At the ωB97X-D3(BJ) level, the bimolecular oxidative-addition reaction between Ru(CO)4(g) and HF(g) producing RuHF(CO)4(g) shows a Hirshfeld charge on the Ru in the product of 0.28 e.
According to ωB97X-D3(BJ), the gas-phase reaction Ru(acac)2(CO) + C6H5OH → RuH(OC6H5)(acac)2(CO) (second reactant: a molecular model of a phenolic hydroxyl; surface modeled: an oxidised carbon mask, or a resist; acac: acetylacetonate) (remark: a species has a lower, rearranged form; the path may end in a higher isomer of the product; a species is a high-lying triplet, not what would really form) has a Hirshfeld charge on the Ru in the product of 0.47 e.